Computed values

Formula & Case & Functional & Remark & Result \\
\hline
amorphous phase of Al3O3N & one Kr atom, saddle-point configuration at one amorphous cell's bottleneck, nearest atom 2 Å from the bottleneck center in the gas-free matrix, minimum penetrant–matrix distance Kr–Al 2.44 Å & r²SCAN+rVV10 & a learned potential made the glass; bonds of the glass change; what the saddle joins is unconfirmed; the top is approximate, as no saddle converged & highest harmonic frequency of the guest (host atoms fixed) 240 cm^-1; guest harm. vib. freq. (2nd highest, glass fixed) 180 cm^-1 \\
amorphous phase of InGaZnO4 & one Ne atom, most favorable site in one cell, center to nearest glass atom 2.09 Å before insertion, shortest contact after insertion 2.42 Å for Ne–O, no thermal motion & r²SCAN+rVV10 & a learned potential made the glass & highest harmonic frequency of the guest (host atoms fixed) 290 cm^-1; guest harm. vib. freq. (2nd highest, glass fixed) 120 cm^-1; 3rd highest harmonic eigenfrequency of the guest with the glass immobilised 90 cm^-1 \\
amorphous phase of MgAl2O4 & one N2 molecule, most favorable site in one cell, center to nearest glass atom 2.23 Å before insertion, shortest contact after insertion 2.39 Å for N–O, no thermal motion & r²SCAN+rVV10 & a learned potential made the glass; bonds of the glass change & highest harmonic frequency of the guest (host atoms fixed) 2410 cm^-1; guest harm. vib. freq. (2nd highest, glass fixed) 380 cm^-1; 3rd highest harmonic eigenfrequency of the guest with the glass immobilised 300 cm^-1; guest harm. vib. freq. (4th highest, glass fixed) 290 cm^-1; guest harm. vib. freq. (5th highest, glass fixed) 240 cm^-1; guest harm. vib. freq. (6th highest, glass fixed) 180 cm^-1 \\
amorphous phase of Y2Si2O7 & one H2O molecule, most favorable site in one cell, center to nearest glass atom 2.55 Å before insertion, shortest contact after insertion 1.66 Å for H–O, no thermal motion & r²SCAN+rVV10 & a learned potential made the glass; for the intact gas, which may also react with the glass & guest harm. vib. freq. (7th highest, glass fixed) 340 cm^-1; guest harm. vib. freq. (8th highest, glass fixed) 300 cm^-1; guest harm. vib. freq. (9th highest, glass fixed) 220 cm^-1 \\